According to PBEsol ΔSCF on r2SCAN geometries, a Zr atom (bonded to 5 O at 2.01 to 2.19 Å; 2.1 Å from the defect's centre; 3.0 Å into the orthorhombic Hf0.5Zr0.5O2 from the electrode's outer plane that the polarization points away from) at an O vacancy (4.0 Å into the orthorhombic Hf0.5Zr0.5O2 from the electrode's outer plane that the polarization points away from) in a stack of orthorhombic Hf0.5Zr0.5O2 between TiN(111) electrodes with 5.6 more O per nm² (remark: atoms' shifts narrowly missed their lab check; one small model of the interface; the oxide has a head-to-head domain wall; a final state screened by an electron from the metal, up to 1 eV under the poorly screened one; the oxide's binding energies are probably too high) has an E_B^F(Zr 3d, solid) − E_B^V(Zr 3d, ZrF4 gas) of -9.53 eV.